formula, symmetry, system, method, result, measured
Sr2PtAl, R3m, -1.2% biaxial strain in the (0001) plane, r2SCAN, strain normal to the (0001) plane 0.905 %, -
MnCo2Al, Fm-3m, -0.8% biaxial strain in the (110) plane, PBEsol, net magnetic moment 1.0 μB/atom, unstrained MnCo2Al (Fm-3m): saturation moment per atom = 1.01 μB (bulk)